First-principles data

HSE gives Mg3SiS4Br2 in Pnma a calculated band gap of 4.65 eV.